Simulation summary

According to r2SCAN, tetragonal CaSiAs2 (space group I-42d) has a mean polar LO phonon energy of 18 meV. At the r2SCAN level, rhombohedral GaCr3TiSe8 (space group R3m) (temp. 300 K) shows a 50% thermal conductivity accumulation frequency at 100 nm grain size of 53 cm⁻¹ and a 90% thermal conductivity accumulation frequency at 100 nm grain size of 108 cm⁻¹. At the r2SCAN level, Ag2ZnF4 (space group Pbam) (remark: without LO-TO splitting) shows a highest optical phonon frequency at Γ of 430 cm⁻¹. According to r2SCAN, α-Ga4GeO8 (space group C2/m) has a root mean square displacement (RMSD) of oxygen atoms along a single axis at 0 K of 5.2 pm, a root mean square displacement (RMSD) of oxygen atoms along a single axis at 300 K of 7.4 pm, a root mean square displacement (RMSD) of gallium atoms along a single axis at 0 K of 3.5 pm, a root mean square displacement (RMSD) of gallium atoms along a single axis at 300 K of 6.3 pm, a root mean square displacement (RMSD) of germanium atoms along a single axis at 0 K of 3.3 pm and a root mean square displacement (RMSD) of germanium atoms along a single axis at 300 K of 5.9 pm. At the HSE06 level, tetragonal Na5Ho4Si4O16F (space group I-4) shows an ion-clamped dielectric constant of 2.87, a refractive index n of 1.70, a refractive index anisotropy (Δn) of 0.012, a R (below Eg) of 0.067 and an electronic polarizability αe of 32.6 Å³ per formula unit. According to r2SCAN, Na2PbP2O7 (space group P-1) has a vibrational frequency with the highest IR intensity of 1060 cm⁻¹, an intensity of the strongest infrared line of 1734 km/mol, a total IR intensity of 7480 km/mol and a largest ωLO among the polar modes of 1204 cm⁻¹. At the HSE06 with spin–orbit coupling level, electron transport in monoclinic BiSb3Te6 (space group Cm) shows a Seebeck coefficient S at T = 900 K and doping concentration 1e+18 cm⁻³ of 26 uV/K, a Seebeck coefficient S at T = 900 K and doping concentration 1e+19 cm⁻³ of -14 uV/K and a Seebeck coefficient S at T = 900 K and doping concentration 1e+20 cm⁻³ of -116 uV/K. At the r2SCAN with spin–orbit coupling level, CuZn2GaTe4 (space group I-42m) (remark: The undoped crystal's own electrons and holes change the coefficient by 10 μV/K or more up to 10¹⁸ per cm³ at 900 K, and the second set's often at heavier doping and lower temperature too. Those values hang on the gap, and on giving electrons and holes the same relaxation time. r2SCAN usually makes a gap too narrow. HSE06 gives these bands a gap of 1.54 eV) shows a Sa (undoped, 600 K) of -318 uV/K, a Sa (undoped, 900 K) of -195 uV/K, an intrinsic c-axis thermopower at 600 K of -189 uV/K and an intrinsic c-axis thermopower at 900 K of -54 uV/K.